According to r2SCAN+rVV10, the reaction N-H* + Cu(hfac)2 → N-Cu(hfac)* + Hhfac (Cu(hfac)2 = bis(hexafluoroacetylacetonato)copper) on amorphous Si3N4 with 4.3 NH2 and 4.3 NH per 100 Å² of surface (2.33 nm² supercell) (remark: its edge-sharing tetrahedra may be unusually reactive; one patch of a glass that a learned potential made; the slab has a lower form) has a r(Cu–N) for the bond formed, product structure of 1.77 Å.